Simulation summary

According to DFT (r2SCAN), the (011) facet of monoclinic SnMo2O8 [P2/c] has a specific surface energy of 0.35 J m-2.

At the r2SCAN+rVV10 level, the (10-14) facet of rhombohedral Sr14Sn3As12 [R3] shows a specific surface energy of 0.81 J m-2.

According to DFT (r2SCAN), the (001) facet of orthorhombic La3GaGe3 [Imm2] has a specific surface energy of 0.67 J m-2.

According to DFT (r2SCAN), the (001) facet of tetragonal MoGeSi [P4/nmm] has a specific surface energy of 1.38 J m-2.